formula; symmetry; case; functional; remark; result
CdCu2SiSeTe3; Cm, No. 8; -; DFT-HSE06; -; theoretical band gap 1.27 eV
AgSc2Cd; P4/mmm, No. 123; keeping the CdY2Ag lattice; MS2; -; "density of states within about 0.2 eV of the Fermi level 0.846 states/eV per atom; mean Fermi velocity 3.662 10⁵ m/s"
HfCuGaAl; Pmmm; -; DFT-r2SCAN; -; "density of states within about 0.2 eV of the Fermi level 0.309 states/eV per atom; mean Fermi velocity 6.871 10⁵ m/s; Drude plasma energy (mean over directions) 5.295 eV; resistivity times mean free path, ρλ (mean over directions) 14.09 10⁻¹⁶ Ω m²"
CsFrAt2; P4/mmm, No. 123; ε_biax = -1.6% in the (001) plane; DFT-PBEsol; -; theoretical band gap 2.66 eV
CoIrTiGe; I-4m2, No. 119; under uniaxial strain of -1% in the [001] direction; SG4; without LO-TO splitting; highest zone-center phonon 296 cm-1
ordered Pd2Ge0.5Si0.5; P4mm, No. 99; keeping the Ni4GeSi lattice; DFT-PBEsol; -; resistivity at 300 K 12.9 μΩ cm
Ag2SrSe2; I4/mmm, No. 139; -; DFT-HSE06; -; volume 23.7 Å³/atom
Sn2Pt2La; I4/mmm, No. 139; -; DFT-PBEsol; doubtful; Drude plasma energy (along c) 3.532 eV
Si5CGe4; I-4m2, No. 119; +2.4% [110]/[001] shear strain; PET-OMAD-S (machine-learned potential); without LO-TO splitting; highest zone-center phonon 544 cm-1
Cu2RbFrTe2; C2/m, No. 12; -; HSEsol; -; volume 31.9 Å³/atom
ordered La2GaSi2.5Ge0.5; C2, No. 5; -; SevenNet-0 (machine-learned potential); -; "shear modulus (Hill average) 20.05 GPa; Young's modulus (Hill average) 55.08 GPa; highest zone-centre vibration of the computed cell 311.0 cm⁻¹; energy of mixing from La2GaSi3 and La2GaGe3 in the Imm2 structure 6.905 meV/atom; Poisson's ratio (Hill average) 0.374; longitudinal speed of sound in a polycrystal 4.217 km/s"
In2Te5; I4/m, No. 87; -; DFT-r2SCAN; -; static dielectric constant 20.8